SiSO [I2₁2₁2₁]; PET-OMAD-S (machine-learned potential) (remark: doubtful: the cell and its end members may not have kept one structure); mixing energy relative to SiS₂ and SiO₂ in the I-42d structure 88.36 meV atom⁻¹
Si₂SO₃ [C2]; BLYP (remark: doubtful: it includes the strain energy of another functional's geometry); mixing energy relative to SiS₂ and SiO₂ in the I-42d structure 60.44 meV atom⁻¹